## trigonal ScNa₃Br₆ [P-31c], at 300 K
r²SCAN+rVV10 results
frequency at 50% cumulative lattice thermal conductivity: 22 1/cm
frequency at 90% cumulative lattice thermal conductivity: 100 1/cm

## triclinic CrLa₂O₂Se₂ [P-1], at 300 K
DFT (r2SCAN) results
frequency at 50% cumulative lattice thermal conductivity: 56 1/cm
frequency at 90% cumulative lattice thermal conductivity: 181 1/cm

## CaMnSiO4 [Pnma], at 300 K
r²SCAN+U results
frequency at 50% cumulative lattice thermal conductivity: 62 1/cm
frequency at 90% cumulative lattice thermal conductivity: 199 1/cm

## hcp Re [P63/mmc], at 600 K
DFT (r2SCAN) results
frequency at 50% cumulative lattice thermal conductivity: 115 1/cm
frequency at 90% cumulative lattice thermal conductivity: 149 1/cm